K6CdTe4 in P63mc was studied in r2SCAN+rVV10 and r2SCAN, where its single-crystal elastic constant C11 equals 33.1 GPa, its single-crystal elastic constant C12 equals 15.5 GPa, its single-crystal elastic constant C13 equals 12.7 GPa, its single-crystal elastic constant C33 equals 13.5 GPa and its single-crystal elastic constant C44 equals 8.4 GPa.